Calculated properties

Compound; Space group; Case; Functional; Result
BaSr3SbBr5; Imm2, no. 44; (010) biaxial strain, ε = -2.4%; PET-OMat-S (machine-learned potential); "E_strain 6.788 meV/atom; average in-plane stress (tensile positive) -1.213 GPa"
BaLaMnO4; I4mm; -; MACE-MPA-0 (machine-learned potential); volume 15.1 Å³ per atom
ZrTi2SSe5; P3m1; -; HSE06+D3(BJ); bulk modulus B 45 GPa
Re-Pt compound RePt5; Cmmm, no. 65; -; SOGGA; formation enthalpy -0.04 eV per atom